Simulation summary

At the CHGNet 0.3.0 (machine-learned potential) level, yttrium niobate (YNbO₄) (P2/c) (-1.2% uniaxial strain parallel to [100]) shows a lowest q = 0 optical phonon frequency ν_opt (minus sign if imaginary) of 107.8 1/cm.
According to LDA, Ge7 Pb3 (R3m) has an E_f of 0.2 eV per atom.
At the PBEsol level, Bi1 Hg1 P1 (P3m1) (at the lattice parameters of HgSbP) shows an avg. NN distance rNN of 2.741 angstrom and a ⟨dNN⟩ (Bi site, 3-fold coordination) of 2.739 angstrom.
According to LDA, Al1 As3 Ga3 Sb1 (R3m) has a mean atomic volume of 24 A^3/atom.
According to LDA, Ba1 Mg2 S2 Se1 (Immm) (-1.5% uniaxial strain parallel to [001]) has a mean atomic volume of 23 A^3/atom.
At the HSE06 level, V5Ge (Cmmm) (on the lattice of Nb5Ge) shows a computed electronic band gap of 0.0 eV.
At the SCAN+rVV10 level, ZrSiCSn (P3m1) shows a density of states N(E) averaged over approximately EF ± 0.2 eV of 0.498 states/eV per atom and a Fermi velocity averaged over the Fermi surface of 2.937 10⁵ m/s.
At the HSE06 level, O1 S1 Zn2 (Pm) shows a maximum zone-centre phonon frequency ω_max of the modelled cell of 495.8 1/cm and a ZnO–ZnS mixing energy (R3m endmembers as reference) of 83.47 meV/atom.